Computed values

We ran DFT-r2SCAN on ZnHOF [Pmn2_1, No. 31] and found that its enthalpy of formation is -1.8 eV per atom. When BaMgSnSe4 [P4/nbm, No. 125] is calculated with DFT-r2SCAN, the enthalpy of formation is -1.3 eV per atom. When AlIn5As6 [P-31m, No. 162] is calculated with PBEsol+D3(BJ), the enthalpy of formation is 0.0 eV per atom. When ZrPtAg [I4mm, No. 107] is calculated with DFT (LDA), the enthalpy of formation is -0.7 eV per atom. When ordered Mg0.5Cd0.5Se [Cm, No. 8] is calculated with SCAN (remark: doubtful: it includes the strain energy of another functional's geometry), the enthalpy of formation is -1.1 eV per atom. We ran DFT-r2SCAN on Rb2LiScF6 [Fm-3m, No. 225] and found that its enthalpy of formation is -3.6 eV per atom. When Au3InSb2 [I4/mmm, No. 139] is calculated with rev-vdW-DF2, the enthalpy of formation is 0.0 eV per atom. We ran DFT-PBEsol on Pb3Ge2HgTe6 [C2/m] and found that its enthalpy of formation is -0.2 eV per atom. When GaAl2NP2 [Cm] is calculated with RPA@r²SCAN, the enthalpy of formation is -0.8 eV per atom. When GeSi3C3Sn [Pmm2, No. 25] is calculated with DFT (LDA) (remark: doubtful: it includes the strain energy of another functional's geometry), the enthalpy of formation is 0.2 eV per atom. We ran DFT-HSE06 on WCo5 [P-62m, No. 189] (remark: doubtful) and found that its enthalpy of formation is 0.1 eV per atom. When MgZn3Te4 [Amm2] is calculated with WC, the enthalpy of formation is -0.4 eV per atom.